Computed values

BaSiGe [P2/c, #13], m/n superlattice, m = 2, n = 2 by DFT-LDA (remark: doubtful: it includes the strain energy of another functional's geometry) → heat of formation -0.49 eV atom⁻¹
ZrTaNbMoS8 [Pm], 2 + 2 superlattice by HSE06+D3(BJ) → calculated band gap Eg 0.00 eV
BaMgSbH [P4/nmm, #129] by DFT (PBEsol) → electron band mass 0.43 m₀
Mg2SeS [Pmc21], 1 + 1 superlattice by HSE06 hybrid DFT → calculated band gap Eg 4.03 eV